First-principles data

With HSE06-D3(BJ)//r2SCAN+rVV10, we obtain for the etch step (*Si)SiH2F + H2O(g) → *SiH + SiH2F(OH)(g) (H2O breaking the last Si-Si back bond) on slab of Si(111) whose top-layer atoms are each capped with one H (supercell cross-section 1.15 nm²) (remark: its k-points omit Γ, so the gap may be too wide) a calculated pre-reaction bandgap of the thin slab with surface states of 1.85 eV, a highest occupied orbital energy of the initial slab on the absolute vacuum scale of -5.43 eV, a position of the slab's lowest empty level prior to reaction, with the vacuum level set to zero of -3.57 eV, a calculated HOMO–LUMO gap of the thin slab at the transition state, including surface states of 1.85 eV, a calculated post-step slab gap (thin slab, incl. surface states, free of gaseous products) of 1.85 eV and a vacuum-referenced energy of the slab's highest occupied state after reaction and desorption of any volatile product of -5.29 eV.
With r2SCAN+rVV10, we obtain for the etch step (*O)3SiF + HF(g) → (*O)2SiF2 + *OH (HF breaking the Si-O back bond, with a neighbouring group of the surface as the proton's relay) on SiO$_2$ (amorphous, free surface OH: 1.4 nm⁻²) (fourfold-coordinated Si, initially 1.58 Å from F and 1.62/1.64/1.66 Å from its O neighbors, 1.62 Å bond dissociates, 1.45 nm² simulation cell) (remark: one patch of a glass that a learned potential made; one site of one small amorphous model; the surface is metastable, as it has a lower form) a calculated pre-reaction bandgap of the thin slab with surface states of 5.76 eV and a calculated post-reaction thin-slab bandgap (products adsorbed, surface states included) of 5.71 eV.
With HSE06-D3(BJ)//r2SCAN+rVV10, we obtain for the etch step (*Si)SiH3 + H(g) → *Si• + SiH4(g) (H• breaking the last Si-Si back bond; once the site has reacted with 2 H2) on (2×1)-reconstructed Si$_{0.5}$Ge$_{0.5}$(100) surface with each dimer atom terminated by one hydrogen atom (at a site with one Si that starts bonded to H at 1.48, H at 1.49, H at 1.49 and Si at 2.35 Å, whose 2.35 Å bond breaks, 1.22 nm² cell) (remark: its k-points omit Γ, so the gap may be too wide; one random arrangement of the alloy) a calculated pre-reaction bandgap of the thin slab with surface states of 2.21 eV, a highest occupied orbital energy of the initial slab on the absolute vacuum scale of -5.30 eV and a position of the slab's lowest empty level prior to reaction, with the vacuum level set to zero of -3.10 eV.
With HSE06-D3(BJ)//r2SCAN+rVV10, we obtain for the etch step (*N)3Si(NH2) + HF(g) + HF(g) → (*N)3SiF + HF(g) + NH3(g) (HF replacing NH2, with a second HF as the proton's relay) on a-Si$_3$N$_4$ surface model with 4.3 NH$_2$ sites and 4.3 NH sites per nm² (reaction site: Si, initial bonds to N: 1.72, 1.75, 1.77 and 1.77 Å, bond broken: 1.72 Å, cell area: 1.16 nm²) (remark: one patch of a glass that a learned potential made; one site of one small amorphous model; the saddle covers only a later part of the step; the surface is metastable, as it has a lower form) a calculated HOMO–LUMO gap of the thin slab at the transition state, including surface states of 4.37 eV.